| formula | symmetry | functional | remark | compression modulus [GPa] |
|---|---|---|---|---|
| Ta2W3Mo2 | C2/m | PBEsol | - | 278 |
| KIrS2 | R3m | PBEsol | - | 77 |
| Pd7AlGe2 | I4/mmm | PBEsol | - | 175 |
| CuGa2PSe2 | I-4m2 | HSE06 | - | 72 |
| CrPd3Pt | Cm | PBEsol | - | 199 |
| Ti3Mn4Cr | Im-3m | MACE-MPA-0 (machine-learned potential) | - | 189 |
| YPdGe2 | Cmcm | PBEsol | - | 104 |
| ordered CdS0.2Se0.4Te0.4 | Cm | PET-MAD-S 1.6 (machine-learned potential) | - | 45 |
| ordered ZrPtSn0.5Si0.5 | R3m | r²SCAN | - | 154 |
| ordered Y2Si0.75Ge1.25O7 | P1 | HSE06 | - | 149 |
| ScZrRuIn | P4mm | PBEsol | - | 116 |
| Pd8AuZn2 | C2/m | SevenNet-l3i5 (machine-learned potential) | - | 152 |
| ordered Mg0.2Cd0.8O | I-4 | PBEsol | - | 108 |
| Ir3Si2 | P-3m1 | PBEsol | - | 267 |
| Sr4Ca3 | I4/mmm | PBEsol | - | 14 |
| NbVMoAl | Ama2 | PET-OMAD-S (machine-learned potential) | - | 170 |
| K2InTiCl6 | R-3 | PBEsol | - | 19 |
| Pd5PtGe3 | Amm2 | PBEsol | - | 186 |
| Sc5Sb4Se | Immm | PBEsol | - | 75 |
| Sc3PtZn3Si2 | P-62m | MACE-MPA-0 (machine-learned potential) | - | 88 |
| Mg3Pd2Au4Zn3 | Imm2 | SevenNet-0 (machine-learned potential) | doubtful: it relaxed to a cell whose proportions differ from the given one's by over 8% | 101 |
| ordered FeSi0.75Ge0.25 | Im-3m | PBEsol | - | 244 |
| RhCoNiAl3 | P4mm | MACE-MPA-0 (machine-learned potential) | - | 186 |
| ordered ZnSi0.5Ge0.5P1.5Sb0.5 | P1 | PET-OMat-S (machine-learned potential) | - | 67 |